Ag5ZnGa4 (C2/m, No. 12) was studied in DFT (r2SCAN), where its main component V_zz of the EFG tensor at Zn equals -3.29 ×10²¹ V/m², its quadrupole asymmetry parameter for zinc equals 0.42, its magnitude of the Zn quadrupole coupling constant equals 9.69 MHz and its highest ν_NQR(Zn) equals 2.82 MHz. ScTe (P4/nmm, No. 129) was studied in r2SCAN+rVV10, where its main component V_zz of the EFG tensor at Sc equals 1.19 ×10²¹ V/m², its quadrupole asymmetry parameter for scandium equals 0.00, its magnitude of the Sc quadrupole coupling constant equals 6.31 MHz, its highest ν_NQR(Sc) equals 1.35 MHz, its main component V_zz of the EFG tensor at Te equals 5.49 ×10²¹ V/m² and its quadrupole asymmetry parameter for tellurium equals 0.00. Tl2ZrI2Br4 (C2/m, No. 12) was studied in r2SCAN+rVV10, where its main component V_zz of the EFG tensor at Tl equals 3.11 ×10²¹ V/m², its quadrupole asymmetry parameter for thallium equals 0.98, its main component V_zz of the EFG tensor at Zr equals 4.56 ×10²¹ V/m², its quadrupole asymmetry parameter for zirconium equals 0.18, its magnitude of the Zr quadrupole coupling constant equals 19.4 MHz and its highest ν_NQR(Zr) equals 5.78 MHz. Within DFT (r2SCAN), LaCuAl3 (I4mm, No. 107) is found to have a main component V_zz of the EFG tensor at La of 6.11 ×10²¹ V/m², a quadrupole asymmetry parameter for lanthanum of 0.00, a magnitude of the La quadrupole coupling constant of 30.4 MHz, a highest ν_NQR(La) of 6.52 MHz, a main component V_zz of the EFG tensor at Cu of 0.47 ×10²¹ V/m² and a quadrupole asymmetry parameter for copper of 0.00.